Computed values

| Compound | Space group | System | Functional | Remark | Result |
|---|---|---|---|---|---|
| β-gallium sesquioxide | - | lithium incorporated on the gallium sublattice adjacent to silicon incorporated on the gallium sublattice (Li_Ga–Si_Ga), lowest-energy structure taken separately for each charge | HSE | the supercell may bias an open shell's anisotropy; not checked against measurements | change in formation energy at a hydrostatic volume change of -1.5% (charge 0) -51 meV; change in formation energy at a hydrostatic volume change of +1.5% (charge 0) 39 meV; change in formation energy at -2% biaxial strain in the (001) plane (charge 0) -38 meV; change in formation energy at +2% biaxial strain in the (001) plane (charge 0) -48 meV; change in formation energy at -1% strain under uniaxial stress along [100] (charge 0) 24 meV; change in formation energy at +1% strain under uniaxial stress along [100] (charge 0) -28 meV |
| zinc-blende gallium monoarsenide | - | copper incorporated on the gallium sublattice adjacent to selenium incorporated on the arsenic sublattice (Cu_Ga–Se_As), lowest-energy structure taken separately for each charge | HSE | - | change in formation energy at a hydrostatic volume change of -1.5% (charge -1, Fermi level at the valence band top) -21 meV; change in formation energy at a hydrostatic volume change of +1.5% (charge -1, Fermi level at the valence band top) 18 meV; change in formation energy at -2% biaxial strain in the (001) plane in the most favourable orientation (charge -1, Fermi level at the valence band top) -126 meV; change in formation energy at +2% biaxial strain in the (001) plane in the most favourable orientation (charge -1, Fermi level at the valence band top) -121 meV; change in formation energy at -1% strain under uniaxial stress along [110] in the most favourable orientation (charge -1, Fermi level at the valence band top) -70 meV; change in formation energy at +1% strain under uniaxial stress along [110] in the most favourable orientation (charge -1, Fermi level at the valence band top) -30 meV |
| monoclinic zirconium(IV) oxide | P2_1/c | aluminum incorporated on the zirconium sublattice adjacent to chlorine incorporated on the oxygen sublattice (Al_Zr–Cl_O), lowest-energy structure taken separately for each charge | HSE | not checked against measurements | change in formation energy at a hydrostatic volume change of -1.5% (charge 0) 88 meV; change in formation energy at a hydrostatic volume change of +1.5% (charge 0) -99 meV; change in formation energy at -2% biaxial strain in the (001) plane (charge 0) -163 meV; change in formation energy at +2% biaxial strain in the (001) plane (charge 0) 8 meV; change in formation energy at -1% strain under uniaxial stress along [100] (charge 0) 18 meV; change in formation energy at +1% strain under uniaxial stress along [100] (charge 0) -17 meV |
| 4H-carborundum | P6_3mc | boron incorporated on the carbon sublattice adjacent to germanium incorporated on the silicon sublattice (B_C–Ge_Si), lowest-energy structure taken separately for each charge | HSE | not checked against measurements | change in formation energy at a hydrostatic volume change of -1.5% (charge 0) 165 meV; change in formation energy at a hydrostatic volume change of +1.5% (charge 0) -162 meV; change in formation energy at -2% biaxial strain in the (001) plane (charge 0) 301 meV; change in formation energy at +2% biaxial strain in the (001) plane (charge 0) -367 meV; change in formation energy at -1% strain under uniaxial stress along [100] in the most favourable orientation (charge 0) -5 meV; change in formation energy at +1% strain under uniaxial stress along [100] in the most favourable orientation (charge 0) -114 meV |
| rutile tin(IV) oxide | P4_2/mnm | gold incorporated on the tin sublattice (Au_Sn), lowest-energy structure taken separately for each charge | HSE | not checked against measurements | change in formation energy at a hydrostatic volume change of -1.5% (charge +1, Fermi level at the valence band top) -71 meV; change in formation energy at a hydrostatic volume change of +1.5% (charge +1, Fermi level at the valence band top) 65 meV; change in formation energy at -2% biaxial strain in the (001) plane (charge +1, Fermi level at the valence band top) -164 meV; change in formation energy at +2% biaxial strain in the (001) plane (charge +1, Fermi level at the valence band top) 130 meV; change in formation energy at -1% strain under uniaxial stress along [100] (charge +1, Fermi level at the valence band top) -19 meV; change in formation energy at +1% strain under uniaxial stress along [100] (charge +1, Fermi level at the valence band top) 12 meV |
| germanium-I | - | arsenic on a lattice site adjacent to the vacancy (As_Ge–V_Ge), lowest-energy structure taken separately for each charge | HSE | the spin is unsure | change in formation energy at a hydrostatic volume change of -1.5% (charge -1, Fermi level at the valence band top) -123 meV; change in formation energy at a hydrostatic volume change of +1.5% (charge -1, Fermi level at the valence band top) 101 meV; change in formation energy at -2% biaxial strain in the (001) plane in the most favourable orientation (charge -1, Fermi level at the valence band top) -395 meV; change in formation energy at +2% biaxial strain in the (001) plane in the most favourable orientation (charge -1, Fermi level at the valence band top) -64 meV; change in formation energy at -1% strain under uniaxial stress along [110] in the most favourable orientation (charge -1, Fermi level at the valence band top) -160 meV; change in formation energy at +1% strain under uniaxial stress along [110] in the most favourable orientation (charge -1, Fermi level at the valence band top) -36 meV |
| HfO2 | Pca21 | Si on Hf's site next to Ti on Hf's site, in its lowest form at each charge | HSE | the spin is unsure; not checked against measurements | change in formation energy at a hydrostatic volume change of -1.5% (charge -2, Fermi level at the valence band top) 67 meV; change in formation energy at a hydrostatic volume change of +1.5% (charge -2, Fermi level at the valence band top) -84 meV; change in formation energy at -2% biaxial strain in the (001) plane (charge -2, Fermi level at the valence band top) 7 meV; change in formation energy at +2% biaxial strain in the (001) plane (charge -2, Fermi level at the valence band top) -248 meV; change in formation energy at -1% strain under uniaxial stress along [100] (charge -2, Fermi level at the valence band top) -25 meV; change in formation energy at +1% strain under uniaxial stress along [100] (charge -2, Fermi level at the valence band top) 10 meV |